LaMg2Sn (P4/mmm) by r2SCAN → free-carrier plasma frequency 4.38 eV, RMS Fermi velocity 6.87 ×10⁵ m/s, resistivity–mean free path product (ρλ) 18.1 ×10⁻¹⁶ Ω m², minimum plasma frequency 4.35 eV, highest plasma frequency ωp in any direction 4.40 eV, product of resistivity and electron mean free path along the most favourable axis 17.7 ×10⁻¹⁶ Ω m²
YSn₃Se₆ (P2₁/m) by r²SCAN+rVV10 → free-carrier plasma frequency 1.71 eV, RMS Fermi velocity 3.27 ×10⁵ m/s, resistivity–mean free path product (ρλ) 57.8 ×10⁻¹⁶ Ω m², minimum plasma frequency 1.05 eV, highest plasma frequency ωp in any direction 2.16 eV, product of resistivity and electron mean free path along the most favourable axis 34.9 ×10⁻¹⁶ Ω m²
CaNiSi₂ (Cmcm) by r2SCAN → free-carrier plasma frequency 4.93 eV, RMS Fermi velocity 6.35 ×10⁵ m/s, resistivity–mean free path product (ρλ) 13.5 ×10⁻¹⁶ Ω m², minimum plasma frequency 3.85 eV, highest plasma frequency ωp in any direction 5.64 eV, product of resistivity and electron mean free path along the most favourable axis 10.2 ×10⁻¹⁶ Ω m²
Pd₅Pt₂Au₅ (C2/m) by r2SCAN → free-carrier plasma frequency 5.13 eV, RMS Fermi velocity 4.24 ×10⁵ m/s, resistivity–mean free path product (ρλ) 9.91 ×10⁻¹⁶ Ω m², minimum plasma frequency 4.63 eV, highest plasma frequency ωp in any direction 5.52 eV, product of resistivity and electron mean free path along the most favourable axis 8.54 ×10⁻¹⁶ Ω m²